DFT results

According to r2SCAN meta-GGA, the Ru_Cu–P_Cu defect pair in copper (Cu) [Fm-3m, #225] (108-site supercell, pair separation 4.43 Å, lattice-site separation 4.37 Å, 2 common host neighbors) has a minimum P-Cu distance of 2.50 Å and a displacement of P from the ideal lattice site of 0.04 Å.